Simulation summary

formula	symmetry	case	theory	vacuum work function [eV]
lanthanum diantimonide (010) surface	P2_1/c, no. 14	14.5 Å film	DFT (PBEsol)	3.7
rutile iridium(IV) oxide (101) surface	-	10.3 Å film	hybrid DFT (HSE06)	5.5